| compound | system | method | remark | absolute IR intensity A per cell (E-field perpendicular to the surface) [km/mol] |
|---|---|---|---|---|
| bare (0001)-oriented Ru | band of the bend of CH bonded to two C and Ru (the 6th highest in wavenumber of 7 such; 2 modes per cell) at the reacting site after the step aniline → NHPh* + H* (aniline dissociates at a bond to H), 1.0 nm² cell | r2SCAN+rVV10 | not checked against measurements; the product may have lower forms | 0.3 |
| hydroxylated α-Al<sub>2</sub>O<sub>3</sub>(0001) surface with 15.3 bridging OH groups per nm² | band of the Al-O stretch of OH bonded to two Al (mixed with the motion of the slab's own bonds; 3 modes per cell) at the reacting site after the step O-H* + HfI4 → O-HfI3* + HI, 1.4 nm² cell | r2SCAN+rVV10 | not checked against measurements; the product may have lower forms; less sure, as it couples to atoms that were held | 27 |
| clean Si(001)-2×1 | band of the Ge-Si stretch of SiH2 bonded to C and Ge (one mode per cell) at the reacting site after the step SiH3CH3(g) → SiH2CH3* + H* (at neighbouring atoms of two dimers in one row (bare Si and bare Ge)), 2.4 nm² cell | r2SCAN+rVV10 | not checked against measurements; this method's intensities are noisy on Si and Ge, and weak ones by twofold or more; the product may have lower forms | 0.2 |
| α-cristobalite SiO<sub>2</sub>(101) surface with 4.9 single silanol groups per nm² | band of the bend of OH bonded to Si (the 2nd highest in wavenumber of 3 such; one mode per cell) at the reacting site after the step O-H* + Si(nPr)(OMe)3 → O-Si(nPr)(OMe)2* + MeOH, 1.6 nm² cell | r2SCAN+rVV10 | not checked against measurements; the product may have lower forms | 5.4 |